the (010) Na4TlI5 surface in Immm, orthorhombic (13.2 Å film) was studied in r2SCAN+SOC (remark: doubtful: it includes the strain energy of another functional's geometry), where its surface energy per unit area equals 0.10 J/m^2.

Within DFT-PBEsol, a Pt-for-Cu substitution (Pt_Cu) in distrontium copper trioxide in Immm, orthorhombic (1 in 5) is found to have a D(E) averaged from about 0.4 eV below to about 0.4 eV above E_F of 0.138 states/eV per atom.